DFT results

HSE06-D3//r2SCAN+rVV10 predicts that SiMeCl3 adsorbed on amorphous SiO2 with 4.1 OH per nm² (coverage 0.69 per nm², intact) (remark: the same calculation in r2SCAN+rVV10 missed its lab check; one small patch, and a learned potential made the glass; the surface is metastable, as it has a lower form) has a binding energy to the surface (negative if bound) of -0.86 eV. RPBE-D3//r2SCAN+rVV10 predicts that SiMeCl3 adsorbed on amorphous Al2O3 with 7.2 OH per nm² (non-dissociative adsorption, θ = 0.90 nm⁻²) (remark: not checked against measurements; one small patch, and a learned potential made the glass; the surface is metastable, as it has a lower form; at best metastable, as a reacted form is lower in r2SCAN+rVV10; a bond of the surface opens) has a binding energy to the surface (negative if bound) of -0.52 eV. r2SCAN+rVV10 predicts that CHF3 adsorbed on Si(110), with one H on each top Si atom (coverage 0.80 per nm², intact) (remark: not checked against measurements) has a binding energy to the surface (negative if bound) of -0.16 eV. RPBE-D3//r2SCAN+rVV10 gives AlEt3 adsorbed on hydroxylated monoclinic HfO2(-111), with 2.3 terminal OH, 2.3 bridging OH and 2.3 H2O per nm² (non-dissociative adsorption, θ = 0.76 nm⁻²) (remark: not checked against measurements; counts from the monomer, though the vapour can be largely dimers; a bond of the surface opens) a binding energy to the surface (negative if bound) of -1.54 eV.